Simulation summary

| formula | system | functional | remark | 0 K thermochemical threshold energy [eV] |
|---|---|---|---|---|
| TaClBr₂⁺ + Cl + 2e⁻ channel in electron ionization of gaseous TaCl₂Br₂ | - | r2SCAN-D4//ωB97X-D3(BJ) | not checked against measurements | 11.77 |
| the gas-phase ion-pair formation e⁻ + ZrCp(NMe2) → ZrCp⁺ + NMe2⁻ + e⁻ | - | ωB97M-V//ωB97X-D3(BJ) | not checked against measurements | 8.69 |
| gas-phase dissociative ionization e⁻ + SiH2(NMe3) → SiH(NMe3)⁺ + H + 2 e⁻ | - | ωB97M-V//ωB97X-D3(BJ) | not checked against measurements | 9.16 |
| reaction AlH₂I(g) + e⁻ → AlHI(g) + H⁻(g) | - | r2SCAN-D4//ωB97X-D3(BJ) | not checked against measurements | 2.63 |
| gas-phase dissociative ionization e⁻ + Co(C2Me2)(CO)(NO) → Co(C2Me2)(NO)⁺ + CO + 2 e⁻ | C2Me2: 2-butyne | B2GP-PLYP-D3(BJ)//ωB97X-D3(BJ) | not checked against measurements; a ground state's spin is unsure | 8.63 |
| gas-phase dissociative ionization e⁻ + TaCl4(dmae) → TaCl4⁺ + dmae + 2 e⁻ | dmae: 2-dimethylaminoethoxo | ωB97M-V//ωB97X-D3(BJ) | not checked against measurements | 12.15 |
| gas-phase dissociative electron attachment e⁻ + CF3OCF=CF2 → CF2CFO⁻ + CF3 | parent molecule: perfluoro(methyl vinyl ether) | CCSD(T)//ωB97X-D3(BJ) | not checked against measurements | 0.35 |
| gas-phase reaction e + SiH₃I → SiH₂I + H⁺ + 2e | - | B2GP-PLYP-D3(BJ)//ωB97X-D3(BJ) | not checked against measurements | 17.29 |